{"formula": "NH3 adsorbed on a Rh(111) slab already carrying 2.5 Me-amd per nm²", "case": "1.57 nm² cell, Me-amd: N,N'-dimethylacetamidinate", "xc": "optB88-vdW//rev-vdW-DF2", "remark": "the same calculation in rev-vdW-DF2 missed its lab check on clean surfaces", "adsorption energy (negative if bound) [eV]": -0.87}